Calculated properties

Compound & System & Method & on-site IFC along the stiffest principal axis (rest of the lattice fixed) [eV/Å²] & on-site force constant along the intermediate principal axis (all other atoms fixed) [eV/Å²] & Lowest eigenvalue of the single-atom Hessian (all other atoms frozen) [eV/Å²] \\
\hline
hexagonal La2O3 & defect pair of La-site Si and O-site N, charge -2, at a 6-fold site of O, C1 but nearly Cs symmetry, atom: the defect's Si, with 2 O, 1 N and 4 La as neighbours & r2SCAN & 20.3 & 19.2 & 17.1 \\